Computed values

Formula	Symmetry	Functional	Result
monoclinic GaAlTeSe2	No. 9	r²SCAN+rVV10	formation energy -0.69 eV per atom
cubic magnesium manganese nickel antimonide MgMn3Ni4Sb4	No. 215	DFT-r2SCAN	magnetic moment 0.99 μB per atom
orthorhombic cesium copper iron selenide CsCuFe2Se4	No. 37	DFT-r2SCAN	volume 30.2 Å³ per atom
cubic NaCu3Mg2Ru2O12	No. 201	r²SCAN+U	formation energy -1.44 eV per atom